DFT results

| Crystal | Symmetry | Case | Method | Remark | Result |
|---|---|---|---|---|---|
| cubic Y₂O₃ | - | N replacing O neighboring Al replacing Y (NO–AlY), charge +4, C1 symmetry, local vibrational mode: the 2nd highest of 6, an asymmetric O-N-O stretch | DFT (r2SCAN) | its lab check passed, but had no case like this | isotopic shift in harmonic frequency on replacing the defect's ¹⁴N with ¹⁵N -19.3 1/cm |
| Ge | - | H interstitial neighboring substitutional C (Hᵢ–C_Ge), at the measured lattice, charge 0, C3v symmetry, local vibrational mode: the 3rd highest of 4, 2-fold degenerate | DFT (r2SCAN) | - | deuterium isotopic shift Δν in the harmonic approximation (D substituted for the defect H) -25.2 1/cm; harmonic isotopic frequency ratio ω_H/ω_D (D substituted for the H atom of the defect) 1.049; ¹²C→¹³C isotope shift of the harmonic frequency for the defect's C atom -18.2 1/cm |
| Hf1 O2 | Pca2₁ | H interstitial neighboring Zr replacing Hf (Hᵢ–Zr_Hf), charge -1, C1 symmetry, local vibrational mode: the 3rd highest of 3 | DFT (r2SCAN) | - | deuterium isotopic shift Δν in the harmonic approximation (D substituted for the defect H) -267.9 1/cm; harmonic isotopic frequency ratio ω_H/ω_D (D substituted for the H atom of the defect) 1.318 |
| 2H-MoS₂ | P6₃/mmc | F replacing S neighboring C replacing S (FS–CS), 2H polytype, at the measured lattice, charge -1, Cs symmetry, local vibrational mode: the 3rd highest of 4 | DFT (r2SCAN) | - | ¹²C→¹³C isotope shift of the harmonic frequency for the defect's C atom -21.0 1/cm |